| crystal | space group | case | theory | remark | result |
|---|---|---|---|---|---|
| 1L-SiH/1L-BiOI | - | - | r²SCAN+rVV10 | - | interlayer binding energy per unit area 7.88 meV/Å²; interfacial distance 2.89 angstrom; interfacial dipole 0.0246 eV |
| R-3c Ga2O3(0001) on F-43m InP(111)B | - | - | r²SCAN+rVV10 with HSE06 band edges | - | band offset VBM(Ga$_{2}$O$_{3}$) − VBM(InP) -1.60 eV; band offset CBM(Ga$_{2}$O$_{3}$) − CBM(InP) 1.65 eV |
| Pm-3m ScAl3(110) on P42/mnm GeO2(110), fit 2 | - | - | r²SCAN+rVV10 | - | shortest film–substrate distance 1.81 angstrom; interfacial dipole -2.25 eV |
| trigonal MgCl$_{2}$(0001)/cubic Li$_{2}$Te(111) junction | - | - | r²SCAN+rVV10 | - | work per unit area to separate the interface into two free surfaces 0.172 J m-2; shortest film–substrate distance 3.11 angstrom; interfacial dipole -0.177 eV |
| Fm-3m PbSe(100) on Ia-3 In2O3(100) | - | - | r²SCAN+rVV10 with HSE06 band edges | - | band offset VBM(PbSe) − VBM(In$_{2}$O$_{3}$) 3.09 eV; band offset CBM(PbSe) − CBM(In$_{2}$O$_{3}$) 0.798 eV |
| Na2FeAlO4 | Pc | - | r²SCAN+U | - | magnetic moment 0.00 μ_B/atom |
| Mg on SiO$_{2}$ | - | - | r2SCAN | a learned potential made the glass | effective work function 3.36 eV; work function of the separated electrode 3.58 eV |
| La$_{0.6}$Al$_{0.4}$O$_{1.09}$N$_{0.27}$/4H-SiC interface | - | - | r²SCAN with hybrid band edges | a learned potential made the glass; this method failed a lab check: barrier for electrons | conduction-edge offset (barrier for electrons) 0.438 eV |
| cubic TiN(100)/cubic SrS(100) junction, coincidence cell 2 | - | - | r²SCAN+rVV10 | this method failed a lab check: work of separation | work per unit area to separate the interface into two free surfaces 0.601 J m-2 |
| ThNi2RuBe2 | Cmmm | (100) surface, no spin | r2SCAN | - | workfunction 3.88 eV |
| cubic ZnS(111)A contacted by trigonal SiTe$_{2}$(0001) | - | - | r²SCAN+rVV10 with HSE06 band edges | this method failed a lab check: a barrier's change between two metals on one substrate | n-type Schottky barrier height 2.92 eV; p-type Schottky barrier height 0.482 eV |
| normal spinel Al$_{2}$MgO$_{4}$ | - | - | diffusion Monte Carlo on cohesion (with LDA's fixed nodes, against r²SCAN) | - | DMC correction to E$_{coh}$ -0.02 eV/atom |
| Cu(110)/1L-SnSe | - | - | r²SCAN+rVV10 with HSE06 band edges | the sheet didn't stay whole; this method failed a lab check: a barrier's change between two contacts, against spectra | n-type Schottky barrier height 0.523 eV; p-type Schottky barrier height 1.02 eV |
| tetragonal Zn$_{3}$P$_{2}$(100)/hexagonal Si$_{3}$N$_{4}$(10$\bar{1}$0) junction | - | - | r²SCAN+rVV10 | - | work per unit area to separate the interface into two free surfaces 1.75 J m-2; shortest film–substrate distance 1.95 angstrom; interfacial dipole -1.04 eV |
| CuZn2GaO4 | Pmn21 | - | r2SCAN | - | B$_{0}$ 127 GPa |
| trigonal MgCl$_{2}$(0001)/cubic AlSb(100) interface, coincidence cell 2 | - | - | r²SCAN+rVV10 with HSE06 band edges | - | band offset VBM(MgCl$_{2}$) − VBM(AlSb) -4.02 eV; band offset CBM(MgCl$_{2}$) − CBM(AlSb) 1.42 eV |